Relaxed structures from a DFT study of these cases:
- a Si vacancy with added H near the interface of SiO2 on Si0.75Ge0.25(001) strained to Si
- a Si vacancy near the interface of SiO2 on Si0.75Ge0.25(001) strained to Si

They can include metastable forms and reference structures, such as a clean host or a free molecule. Learned potentials proposed many of the starting structures, and made any amorphous part.

A periodic cell (Ge20H7O69Si112, charge -3), relaxed in r2SCAN:
208
Lattice="10.8886 0 0 0 10.8886 0 0.5327 0.1803 30.2467" pbc="T T T"
O 2.845 8.239 0.09
O 8.363 2.751 0.207
Si 1.688 7.152 0.576
Si 3.96 9.356 0.613
Si 1.324 1.348 0.709
Si 4.444 4.144 0.669
Si 7.294 1.614 0.763
Si 9.464 3.815 0.842
Si 7.502 7.425 0.759
Si 9.187 9.139 0.751
Si 2.843 5.461 1.819
Si 2.865 0.085 1.942
Si 0.141 8.249 1.95
Si 5.617 8.256 1.912
Si 8.368 5.567 1.955
Si 5.742 2.813 2.06
Si 8.34 10.897 2.073
Si 0.081 2.654 2.166
Si 4.245 6.827 3.227
Si 4.262 1.444 3.301
Si 1.549 4.113 3.292
Si 1.523 9.596 3.317
Si 7.062 4.199 3.392
Si 9.754 6.851 3.355
Si 6.901 9.598 3.379
Si 9.652 1.326 3.506
Si 2.925 8.223 4.618
Si 2.934 2.812 4.671
Ge 0.198 5.461 4.733
Ge 5.585 5.504 4.714
Si 8.357 8.243 4.667
Ge 5.565 0.07 4.762
Si 8.369 2.811 4.762
Ge 0.18 10.869 4.809
Ge 1.581 1.449 6.108
Ge 6.99 1.464 6.15
Si 4.248 4.129 6.123
Ge 1.601 6.886 6.102
Ge 7.008 6.908 6.103
Si 4.211 9.546 6.107
Si 9.722 4.118 6.153
Si 9.672 9.522 6.157
Si 8.364 0.054 7.504
Si 0.201 2.787 7.509
Si 5.611 2.819 7.517
Si 2.949 5.499 7.512
Si 8.372 5.505 7.475
Si 0.178 8.204 7.493
Si 5.605 8.249 7.491
Si 2.905 10.925 7.485
Si 4.248 1.43 8.824
Si 7.016 4.168 8.846
Si 1.555 9.561 8.843
Si 6.995 9.583 8.845
Si 9.71 1.446 8.858
Si 1.591 4.121 8.852
Si 4.296 6.872 8.885
Si 9.722 6.85 8.853
Ge 5.606 0.08 10.21
Si 2.961 2.791 10.233
Si 8.405 2.872 10.219
Ge 0.205 5.458 10.227
Si 2.931 8.237 10.235
Si 8.352 8.214 10.191
Ge 11.051 10.907 10.222
Ge 5.676 5.511 10.287
Ge 1.607 1.391 11.606
Ge 6.957 1.565 11.575
Si 9.693 9.514 11.588
Si 4.29 9.586 11.626
Si 4.291 4.135 11.664
Si 9.716 4.185 11.695
Ge 7.166 6.812 11.74
Ge 1.537 6.899 11.651
Si 8.286 0.076 12.801
Si 0.23 2.781 12.935
Si 2.955 5.493 13.02
Si 10.78 7.979 13.025
Si 5.689 8.238 12.96
Si 2.945 10.906 13.031
Si 5.688 2.912 13.123
Si 8.787 5.706 13.269
Si 9.661 1.387 14.126
Si 1.479 9.39 14.093
Si 1.565 4.11 14.345
Si 7.044 9.635 14.281
Si 4.301 1.451 14.386
Si 4.34 6.921 14.352
Si 7.206 4.256 14.46
Si 10.735 10.536 15.238
Si 9.05 8.877 15.284
H 9.249 7.405 15.447
Ge 10.845 5.354 15.609
Si 2.724 8.099 15.602
Si 8.384 2.571 15.701
Si 2.999 2.864 15.761
Ge 5.567 10.864 15.784
Ge 5.845 5.77 15.869
O 11.12 0.184 16.756
O 2.168 1.994 16.916
Si 10.146 3.47 16.929
Si 4.131 4.565 17.023
Si 1.631 6.451 16.952
Si 3.901 9.559 16.968
Si 7.193 1.071 17.131
Si 0.633 1.646 17.357
O 2.908 5.551 17.54
Si 8.468 9.154 17.474
H 3.016 10.551 17.637
Ge 6.862 7.292 17.737
O 8.02 10.706 17.839
H 9.7 3.815 18.304
O 0.93 7.155 18.284
O 6.665 2.009 18.376
O 4.864 3.973 18.377
O 9.656 8.771 18.563
Si 5.097 8.517 18.661
O 0.576 1.373 18.961
Si 6.181 3.37 19.084
Si 10.507 7.511 19.14
O 7.41 4.429 19.213
O 9.533 6.207 19.246
Si 7.919 5.969 19.441
O 5.687 9.812 19.531
O 4.354 7.594 19.82
Si 10.931 1.157 20.436
O 5.72 3.006 20.591
O 11.019 7.993 20.621
O 9.309 1.026 20.66
Si 5.539 10.324 21.045
O 0.67 10.642 20.987
O 7.762 6.292 21.057
O 4.558 0.704 21.206
O 0.522 2.446 21.277
O 3.151 2.882 21.306
Si 4.406 7.627 21.427
Si 4.628 2.286 21.516
Si 10.893 9.287 21.573
O 6.996 10.78 21.574
Si 8.564 0.129 21.794
O 1.503 4.856 21.812
O 2.915 7.224 21.913
O 4.884 9.107 21.916
O 9.314 9.582 21.857
Si 1.72 3.236 21.983
O 5.423 6.564 22.103
Si 6.93 6.081 22.414
Si 2.256 5.981 22.694
O 6.954 4.518 22.867
O 5.146 2.533 23.039
O 0.748 9.002 22.983
O 8.74 0.88 23.221
O 3.467 5.184 23.419
O 1.637 2.75 23.522
O 7.507 6.953 23.667
Si 6.194 3.468 23.837
O 1.277 6.566 23.839
H 2.134 3.217 24.2
Si 0.571 7.974 24.206
O 9.899 7.692 24.408
O 7.225 2.513 24.63
Si 8.132 1.175 24.677
O 5.385 4.337 24.942
Si 3.97 5.102 24.939
Si 8.482 7.188 24.935
O 7.239 10.777 25.143
O 2.809 4.21 25.633
O 4.113 6.584 25.552
O 1.193 8.582 25.554
O 9.378 1.46 25.673
O 8.676 5.784 25.733
O 7.929 8.337 25.947
H 2.771 10.523 25.925
O 5.43 8.881 25.983
Si 6.897 9.569 26.176
O 0.772 2.731 26.438
Si 2.086 9.421 26.611
Si 4.546 7.689 26.657
Si 10.156 2.249 26.849
Si 2.055 3.587 26.916
O 9.324 3.605 27.188
Si 8.96 5.189 27.214
O 3.203 8.393 27.226
O 3.125 2.623 27.64
O 5.266 4.21 27.665
O 1.12 10.032 27.75
O 6.965 10.23 27.654
O 5.402 6.882 27.78
O 5.416 1.5 27.946
O 1.664 4.83 27.851
O 10.198 6.031 27.868
O 10.313 1.194 28.066
O 7.602 5.385 28.058
Si 4.595 2.853 28.279
Si 6.022 5.489 28.352
Si 6.185 0.286 28.723
Si 0.585 5.588 28.788
Si 11.045 10.818 28.792
O 9.969 9.777 29.404
O 1.372 6.812 29.484
O 5.116 10.247 29.502
H 7.756 7.36 29.568
O 7.245 0.995 29.696
O 10.916 4.512 29.834
O 4.489 3.135 29.862
O 5.787 5.407 29.948
O 1.006 0.445 30.049
H 2.378 2.501 29.992

A periodic cell (Ge20H7O69Si112, charge -3), relaxed in r2SCAN:
208
Lattice="10.8886 0 0 0 10.8886 0 0.5327 0.1803 30.2467" pbc="T T T"
O 2.829 8.198 0.116
O 8.344 2.705 0.22
Si 1.676 7.106 0.599
Si 3.944 9.316 0.634
Si 1.308 1.299 0.722
Si 4.421 4.116 0.656
Si 7.268 1.572 0.773
Si 9.451 3.771 0.842
Si 7.478 7.386 0.773
Si 9.161 9.107 0.758
Si 2.827 5.417 1.844
Si 5.593 8.209 1.938
Si 2.84 0.037 1.968
Si 8.347 5.522 1.961
Si 0.111 8.203 1.961
Si 5.706 2.773 2.06
Si 8.306 10.852 2.095
Si 0.056 2.605 2.179
Si 4.231 1.404 3.324
Si 1.521 4.066 3.316
Si 4.219 6.782 3.258
Si 1.486 9.549 3.341
Si 7.028 4.155 3.4
Si 9.72 6.807 3.371
Si 6.869 9.551 3.409
Si 9.622 1.281 3.526
Si 2.886 8.174 4.648
Si 2.897 2.761 4.705
Ge 5.555 5.452 4.741
Si 8.317 8.185 4.7
Si 8.33 2.764 4.782
Ge 0.158 5.412 4.758
Ge 0.139 10.817 4.84
Ge 5.527 10.913 4.793
Ge 1.541 1.393 6.148
Ge 1.557 6.838 6.134
Ge 6.969 6.847 6.148
Si 4.167 9.498 6.142
Ge 6.952 1.419 6.181
Si 4.213 4.079 6.155
Si 9.682 4.063 6.185
Si 9.623 9.47 6.192
Si 2.902 5.445 7.542
Si 8.326 5.434 7.525
Si 5.555 8.194 7.529
Si 11.014 8.15 7.531
Si 2.86 10.868 7.538
Si 8.313 10.893 7.546
Si 0.149 2.721 7.553
Si 5.567 2.764 7.559
Si 4.207 1.378 8.878
Si 9.659 1.378 8.919
Si 1.551 4.058 8.883
Si 6.97 4.094 8.913
Si 4.231 6.826 8.923
Si 9.671 6.79 8.894
Si 1.484 9.514 8.893
Si 6.927 9.543 8.888
Si 8.3 8.179 10.214
Si 2.911 2.732 10.286
Si 8.341 2.77 10.305
Ge 11.044 5.381 10.256
Ge 5.613 5.459 10.322
Si 2.846 8.181 10.28
Ge 5.539 10.91 10.288
Ge 10.995 10.853 10.311
Ge 1.554 1.355 11.692
Ge 6.926 1.43 11.705
Si 4.255 4.07 11.712
Si 9.673 4.111 11.734
Ge 1.479 6.808 11.698
Ge 7.076 6.81 11.744
Si 9.644 9.416 11.666
Si 4.156 9.556 11.685
Si 11.071 2.735 13.046
Si 5.569 8.215 12.969
Si 8.262 10.813 12.97
Si 2.896 5.415 13.065
Si 10.681 7.81 13.066
Si 5.633 2.841 13.187
Si 8.716 5.714 13.192
Si 2.815 10.841 13.166
Si 9.631 1.294 14.244
Si 1.278 9.264 14.202
Si 7.191 4.267 14.406
Si 4.257 6.889 14.353
Si 6.835 9.57 14.399
Si 4.205 1.445 14.504
Si 1.519 4.099 14.465
H 8.907 7.279 15.199
Si 10.895 10.683 15.527
Si 8.436 2.698 15.693
Ge 10.91 5.522 15.69
Si 2.72 8.11 15.657
Ge 5.8 5.709 15.775
Si 3.041 2.964 15.9
Si 8.106 8.309 15.894
Ge 5.56 10.952 15.896
O 1.108 0.752 16.289
Si 10.208 3.606 16.95
Si 4.229 4.592 17.034
Si 3.894 9.6 17.019
Si 7.33 1.196 17.11
Si 1.764 6.44 17.052
Si 9.403 9.774 17.082
Si 0.858 1.923 17.384
O 2.378 2.518 17.4
Ge 6.825 7.174 17.524
O 3.079 5.605 17.637
O 8.408 10.964 17.67
H 3.002 10.517 17.782
H 9.75 3.873 18.339
O 5.038 3.992 18.332
O 6.822 2.017 18.444
O 1.111 7.15 18.406
O 10.024 8.983 18.402
Si 5.229 8.546 18.578
O 0.416 1.158 18.765
Si 6.34 3.419 19.073
Si 10.652 7.659 19.104
O 7.568 4.484 19.163
O 9.572 6.438 19.179
Si 7.991 6.057 19.342
O 5.864 9.831 19.44
O 4.624 7.568 19.78
Si 10.956 1.212 20.319
O 5.859 3.121 20.588
O 11.067 8.12 20.62
O 9.359 1.152 20.684
O 0.669 2.586 20.911
Si 5.628 10.401 20.927
O 4.651 0.796 21.027
O 7.739 6.359 20.957
O 0.72 10.767 20.998
O 3.266 2.984 21.225
Si 4.729 2.359 21.433
Si 4.526 7.695 21.379
O 7.048 10.875 21.525
O 1.589 4.965 21.639
Si 10.944 9.408 21.575
Si 8.606 0.23 21.788
Si 1.787 3.341 21.776
O 3.013 7.303 21.809
O 4.935 9.213 21.808
O 9.362 9.688 21.843
O 5.496 6.678 22.183
Si 7.003 6.135 22.373
Si 2.315 6.067 22.571
O 6.995 4.575 22.851
O 5.21 2.55 22.979
O 0.782 9.119 22.99
O 8.736 0.944 23.235
O 1.549 2.825 23.293
O 3.468 5.238 23.354
O 7.673 6.981 23.596
O 1.306 6.644 23.694
Si 6.216 3.515 23.801
H 2.02 3.242 24.021
Si 0.647 8.039 24.173
O 9.996 7.752 24.483
O 7.224 2.567 24.639
Si 8.104 1.208 24.686
O 5.362 4.369 24.886
Si 3.939 5.12 24.882
Si 8.558 7.224 24.925
O 7.198 10.81 25.136
O 4.064 6.582 25.549
O 1.347 8.6 25.502
O 2.776 4.207 25.557
O 9.342 1.449 25.702
O 8.711 5.82 25.736
O 7.945 8.372 25.903
O 5.435 8.85 25.951
H 2.82 10.58 26.046
Si 6.884 9.575 26.15
O 0.769 2.701 26.379
Si 4.548 7.671 26.649
Si 2.132 9.431 26.644
Si 10.161 2.24 26.846
Si 2.044 3.576 26.853
O 9.355 3.614 27.18
Si 8.972 5.194 27.211
O 3.241 8.4 27.269
O 3.12 2.624 27.585
O 5.283 4.17 27.644
O 6.933 10.208 27.642
O 1.084 9.972 27.749
O 1.631 4.799 27.808
O 5.41 6.846 27.753
O 10.191 6.032 27.9
O 5.379 1.46 27.96
O 7.604 5.361 28.045
O 10.342 1.19 28.067
Si 4.577 2.832 28.259
Si 6.024 5.455 28.336
Si 6.16 0.25 28.729
Si 0.582 5.545 28.791
Si 11.034 10.787 28.793
O 9.938 9.771 29.415
O 1.387 6.748 29.499
O 5.107 10.205 29.524
H 7.721 7.327 29.584
O 7.228 0.959 29.696
O 4.445 3.128 29.839
O 10.909 4.46 29.831
O 5.772 5.373 29.932
H 2.367 2.453 30.009
O 1.009 0.391 30.051

A periodic cell (Ge20H7O69Si112, charge -3), relaxed in r2SCAN:
208
Lattice="10.8886 0 0 0 10.8886 0 0.5327 0.1803 30.2467" pbc="T T T"
O 2.818 8.213 0.121
O 8.334 2.723 0.226
Si 1.669 7.125 0.616
Si 3.934 9.327 0.645
Si 1.303 1.301 0.733
Si 4.41 4.12 0.672
Si 7.263 1.588 0.782
Si 7.471 7.396 0.786
Si 9.152 9.111 0.766
Si 9.44 3.777 0.87
Si 2.818 5.427 1.849
Si 5.582 8.219 1.936
Si 2.837 0.046 1.977
Si 8.336 5.53 1.978
Si 0.101 8.219 1.976
Si 5.699 2.783 2.069
Si 8.299 10.857 2.094
Si 0.046 2.601 2.189
Si 4.224 1.417 3.325
Si 1.516 4.066 3.308
Si 4.21 6.795 3.257
Si 1.488 9.556 3.35
Si 7.025 4.157 3.408
Si 9.713 6.817 3.38
Si 6.865 9.552 3.402
Si 9.608 1.282 3.533
Si 2.883 8.177 4.646
Si 2.889 2.77 4.694
Ge 0.146 5.403 4.746
Ge 5.54 5.455 4.735
Si 8.308 8.198 4.683
Si 8.318 2.766 4.781
Ge 0.131 10.821 4.837
Ge 5.517 10.91 4.777
Ge 1.533 1.407 6.139
Si 4.197 4.085 6.147
Ge 1.544 6.834 6.117
Ge 6.959 6.861 6.13
Si 4.165 9.502 6.132
Ge 6.937 1.415 6.171
Si 9.671 4.063 6.178
Si 9.611 9.475 6.176
Si 0.135 2.729 7.544
Si 5.547 2.759 7.534
Si 2.879 5.447 7.527
Si 8.311 5.439 7.501
Si 11.003 8.15 7.509
Si 5.553 8.202 7.511
Si 2.855 10.876 7.511
Si 8.3 10.882 7.528
Si 4.195 1.377 8.862
Si 9.65 1.367 8.892
Si 1.531 4.065 8.879
Si 6.966 4.084 8.863
Si 4.22 6.829 8.89
Si 9.66 6.789 8.873
Si 1.493 9.506 8.852
Si 6.933 9.533 8.883
Si 2.863 8.199 10.248
Si 8.305 8.16 10.212
Si 2.894 2.735 10.264
Si 8.317 2.755 10.253
Ge 5.59 5.429 10.264
Ge 11.02 5.399 10.263
Ge 11.011 10.847 10.264
Ge 5.537 10.912 10.266
Si 9.624 9.47 11.626
Ge 1.542 1.359 11.667
Ge 6.91 1.441 11.681
Si 4.236 4.066 11.682
Si 9.655 4.065 11.692
Ge 1.528 6.807 11.658
Ge 6.985 6.816 11.68
Si 4.171 9.556 11.671
Si 8.227 10.821 12.942
Si 11.043 2.71 13.031
Si 2.945 5.452 13.049
Si 10.904 8.058 13.003
Si 5.593 8.252 12.98
Si 8.378 5.467 13.097
Si 2.865 10.886 13.127
Si 5.555 2.788 13.163
Si 9.597 1.284 14.232
Si 1.402 9.413 14.285
Si 1.589 4.054 14.364
Si 4.307 6.9 14.371
Si 7.055 9.414 14.373
Si 6.976 4.188 14.495
Si 9.487 6.955 14.535
Si 4.237 1.367 14.557
Si 10.832 10.684 15.568
Si 8.361 2.671 15.673
Ge 11.048 5.456 15.692
Si 2.813 8.172 15.682
Si 3.072 2.969 15.928
Ge 5.854 5.845 15.888
Ge 5.691 10.804 15.854
H 8.311 9.123 16.16
O 0.988 0.788 16.366
Si 10.088 3.652 16.909
Si 4.239 4.658 17.047
Si 1.776 6.564 17.048
Si 7.299 1.188 17.144
Si 4.048 9.559 17.084
Si 9.27 9.776 17.088
Si 0.785 2.007 17.405
O 2.309 2.587 17.389
Ge 7.157 7.31 17.507
O 2.995 5.602 17.594
O 8.433 0.152 17.75
H 3.158 10.539 17.776
H 9.652 4.028 18.269
O 9.885 8.896 18.332
O 6.714 2.031 18.422
O 4.981 4.038 18.371
O 1.037 7.18 18.374
Si 5.398 8.455 18.626
O 11.204 1.314 18.801
Si 6.278 3.43 19.106
Si 10.565 7.636 19.105
O 7.54 4.44 19.225
O 9.564 6.375 19.287
Si 7.938 6.037 19.41
O 5.933 9.793 19.506
O 4.642 7.552 19.811
Si 10.874 1.283 20.362
O 5.781 3.1 20.607
O 11.03 8.183 20.573
O 9.281 1.202 20.722
O 4.603 0.764 21.021
O 0.589 2.632 20.992
Si 5.611 10.387 20.965
O 0.652 10.817 20.977
O 7.753 6.299 21.05
O 3.199 2.94 21.274
Si 4.526 7.682 21.407
Si 4.67 2.321 21.459
Si 10.893 9.446 21.553
O 6.991 10.924 21.612
O 1.573 4.979 21.664
Si 8.557 0.257 21.83
Si 1.741 3.358 21.838
O 3.002 7.304 21.817
O 4.923 9.199 21.848
O 9.309 9.711 21.824
O 5.478 6.663 22.229
Si 6.977 6.103 22.438
Si 2.298 6.083 22.594
O 6.945 4.541 22.907
O 5.167 2.504 23
O 0.734 9.141 22.961
O 8.745 0.941 23.284
O 1.498 2.864 23.359
O 3.439 5.245 23.382
O 1.285 6.68 23.702
O 7.632 6.955 23.666
Si 6.163 3.47 23.837
H 1.966 3.286 24.087
Si 0.615 8.076 24.162
O 9.966 7.783 24.485
Si 8.089 1.194 24.728
O 7.176 2.529 24.675
O 5.3 4.314 24.921
Si 3.906 5.114 24.91
Si 8.55 7.22 24.963
O 7.202 10.78 25.159
O 1.325 8.661 25.475
O 2.722 4.228 25.58
O 4.064 6.573 25.57
O 9.315 1.458 25.75
O 8.745 5.817 25.763
O 7.935 8.35 25.962
O 5.423 8.848 25.978
H 2.831 10.601 26.061
Si 6.877 9.56 26.186
O 0.746 2.705 26.419
Si 2.12 9.456 26.638
Si 4.528 7.673 26.668
Si 10.138 2.248 26.89
Si 2.019 3.584 26.885
O 9.337 3.621 27.231
Si 8.965 5.204 27.247
O 3.207 8.401 27.259
O 3.111 2.635 27.596
O 5.269 4.185 27.664
O 1.072 9.995 27.742
O 6.922 10.211 27.669
O 1.618 4.805 27.845
O 5.378 6.859 27.788
O 10.177 6.042 27.946
O 5.371 1.473 27.967
O 10.323 1.199 28.11
O 7.584 5.387 28.052
Si 4.567 2.843 28.272
Si 6.006 5.47 28.358
Si 6.148 0.265 28.745
Si 0.573 5.557 28.827
Si 11.029 10.791 28.808
O 9.939 9.765 29.422
O 1.379 6.768 29.52
O 5.088 10.226 29.537
H 7.72 7.322 29.598
O 7.215 0.978 29.709
O 4.434 3.133 29.853
O 10.913 4.475 29.873
H 2.355 2.459 30.018
O 5.766 5.378 29.955
O 1.015 0.384 30.063

A periodic cell (Ge20H7O69Si112, charge -2, net moment 1 μB), relaxed in r2SCAN:
208
Lattice="10.8886 0 0 0 10.8886 0 0.5327 0.1803 30.2467" pbc="T T T"
O 2.819 8.197 0.137
O 8.332 2.705 0.234
Si 4.407 4.119 0.64
Si 1.662 7.103 0.594
Si 3.938 9.32 0.628
Si 1.285 1.287 0.711
Si 9.148 9.108 0.745
Si 7.252 1.567 0.762
Si 9.441 3.778 0.833
Si 7.456 7.383 0.756
Si 2.815 5.418 1.846
Si 5.584 8.207 1.941
Si 2.829 0.042 1.967
Si 8.323 5.525 1.959
Si 0.102 8.206 1.96
Si 5.688 2.773 2.051
Si 8.294 10.853 2.094
Si 0.047 2.611 2.177
Si 4.219 1.406 3.322
Si 1.504 4.074 3.32
Si 4.209 6.778 3.261
Si 1.474 9.555 3.343
Si 7.005 4.154 3.399
Si 9.706 6.806 3.364
Si 6.857 9.553 3.41
Si 9.615 1.28 3.522
Si 2.882 2.763 4.709
Ge 5.54 5.451 4.749
Si 2.873 8.175 4.656
Si 8.307 8.184 4.705
Ge 5.515 0.029 4.79
Si 8.315 2.759 4.785
Ge 0.143 5.42 4.759
Ge 0.129 10.823 4.844
Ge 1.539 6.839 6.136
Ge 6.96 6.843 6.147
Si 4.161 9.504 6.14
Ge 1.527 1.4 6.152
Ge 6.935 1.414 6.185
Si 4.194 4.08 6.162
Si 9.666 4.069 6.181
Si 9.615 9.472 6.191
Si 2.874 5.449 7.548
Si 8.31 5.432 7.535
Si 5.556 8.199 7.524
Si 11.008 8.156 7.543
Si 2.854 10.879 7.535
Si 8.299 10.883 7.548
Si 0.134 2.736 7.554
Si 5.553 2.764 7.562
Si 4.191 1.384 8.885
Si 9.64 1.383 8.903
Si 1.514 4.074 8.906
Si 6.951 4.087 8.92
Si 4.227 6.829 8.902
Si 9.658 6.793 8.899
Si 1.489 9.524 8.894
Si 6.921 9.535 8.905
Si 8.289 8.157 10.238
Si 2.888 2.744 10.286
Si 8.319 2.751 10.302
Ge 10.997 5.391 10.295
Ge 5.589 5.462 10.315
Si 2.881 8.202 10.262
Ge 5.533 10.914 10.288
Ge 11.002 10.891 10.284
Ge 1.536 6.811 11.644
Si 9.619 9.49 11.618
Ge 1.534 1.382 11.703
Ge 6.906 1.419 11.719
Si 4.228 4.075 11.709
Si 9.606 4.096 11.748
Si 4.178 9.561 11.704
Ge 7.033 6.789 11.755
Si 10.92 8.079 12.953
Si 5.591 8.228 13.008
Si 8.239 10.806 12.991
Si 11.028 2.747 13.055
Si 2.894 5.436 13.073
Si 5.565 2.804 13.179
Si 8.511 5.57 13.234
Si 2.835 10.877 13.154
H 9.887 6.982 13.435
Si 9.612 1.288 14.252
Si 1.371 9.377 14.313
Si 1.465 4.149 14.445
Si 4.268 6.888 14.371
Si 4.177 1.43 14.532
Si 7.052 4.181 14.458
Si 6.959 9.463 14.463
Si 10.866 10.714 15.589
Si 8.389 2.666 15.703
Si 2.765 8.114 15.704
Ge 10.909 5.564 15.783
Ge 5.782 5.727 15.827
Si 8.403 8.092 15.782
Si 3 3.003 15.924
Ge 5.592 10.906 15.883
O 1.059 0.84 16.303
Si 10.115 3.644 16.965
Si 7.312 1.163 17.139
Si 4.206 4.613 17.072
Si 1.767 6.497 17.122
Si 3.948 9.592 17.055
Si 9.367 9.718 17.09
Si 0.805 1.992 17.412
O 2.323 2.592 17.421
Ge 6.948 7.207 17.468
O 3.046 5.611 17.686
O 8.374 10.916 17.678
H 3.039 10.52 17.788
H 9.658 3.907 18.35
O 5.01 3.966 18.343
O 9.993 8.984 18.443
O 6.804 2.004 18.457
O 1.114 7.204 18.459
Si 5.329 8.55 18.582
O 0.352 1.214 18.771
Si 6.32 3.409 19.088
O 7.541 4.479 19.162
O 9.583 6.419 19.205
Si 10.63 7.67 19.151
Si 7.992 6.046 19.344
O 5.914 9.848 19.453
O 4.735 7.543 19.765
Si 10.916 1.238 20.335
O 5.84 3.12 20.602
O 9.322 1.178 20.7
O 11.033 8.127 20.668
O 0.642 2.603 20.925
Si 5.624 10.413 20.936
O 4.633 0.797 21.018
O 7.728 6.348 20.954
O 0.686 10.783 20.983
O 3.244 2.98 21.237
Si 4.708 2.357 21.444
Si 4.554 7.685 21.361
O 1.577 4.975 21.629
Si 10.917 9.435 21.596
O 7.021 10.904 21.571
O 3.028 7.288 21.74
Si 8.582 0.257 21.814
Si 1.768 3.353 21.786
O 4.923 9.212 21.789
O 9.336 9.714 21.866
O 5.504 6.687 22.208
Si 7.007 6.129 22.38
Si 2.317 6.084 22.541
O 6.987 4.57 22.859
O 5.194 2.547 22.989
O 0.764 9.169 23.011
O 8.73 0.977 23.255
O 1.525 2.847 23.304
O 3.46 5.254 23.341
O 7.697 6.976 23.59
O 1.325 6.69 23.662
Si 6.199 3.517 23.81
H 2.002 3.264 24.028
Si 0.653 8.065 24.173
O 10.012 7.749 24.504
Si 8.086 1.221 24.703
O 7.199 2.574 24.665
O 5.341 4.379 24.887
Si 3.921 5.133 24.871
Si 8.567 7.225 24.924
O 7.186 10.814 25.137
O 2.755 4.22 25.546
O 1.359 8.614 25.505
O 4.041 6.589 25.55
O 9.318 1.452 25.73
O 8.706 5.821 25.742
O 7.941 8.372 25.897
O 5.427 8.85 25.945
Si 6.877 9.572 26.14
H 2.82 10.602 26.072
O 0.755 2.704 26.383
Si 4.538 7.675 26.645
Si 2.135 9.442 26.652
Si 2.033 3.582 26.841
Si 10.15 2.246 26.857
O 9.35 3.62 27.203
Si 8.963 5.199 27.215
O 3.242 8.412 27.283
O 3.112 2.63 27.572
O 5.282 4.168 27.645
O 6.923 10.201 27.639
O 5.401 6.848 27.749
O 1.625 4.8 27.809
O 1.08 9.97 27.762
O 10.179 6.041 27.91
O 5.366 1.46 27.963
O 10.34 1.198 28.084
O 7.598 5.368 28.057
Si 4.565 2.834 28.249
Si 6.015 5.459 28.327
Si 6.152 0.247 28.717
Si 0.574 5.547 28.783
Si 11.018 10.783 28.792
O 9.913 9.764 29.406
O 1.376 6.751 29.5
O 5.101 10.205 29.525
H 7.706 7.34 29.564
O 7.221 0.952 29.69
O 4.421 3.132 29.833
O 10.907 4.465 29.834
O 5.756 5.38 29.928
H 2.344 2.423 29.979
O 0.971 0.366 30.079
